## SnSi3 (C2/m), (1 1 0) slab, H-capped slab of thickness 3.9 Å
DFT-r2SCAN results
slab thickness between the outermost non-H nuclei: 3.463 angstrom
shortest distance between non-H atoms: 2.349 angstrom

## rock-salt HfN (Fm-3m)
DFT-PBE results
a: 4.542 angstrom
crystallographic density Dx: 13.65 g cm⁻³
⟨dNN⟩: 2.271 angstrom
average bond length from N to its 6 closest atoms: 2.271 angstrom
measured: a = 4.51 Å (cubic, combustion-synthesized powder), density 14 g/cm³

## sodium yttrium sulfide (NaYS2) (R-3m), (11-20) slab, d_slab = 7.9 Å
DFT-r2SCAN results
E_vac − E_CBM: 2.36 eV

## Ga2InAlS6 (R3)
PBE+D3(BJ) results
orientationally averaged effective hole mass (harmonic average): 0.639 m_e
enthalpy of mixing ΔH_mix from the R3c end members InGaS3 and AlGaS3: 2.294 meV per atom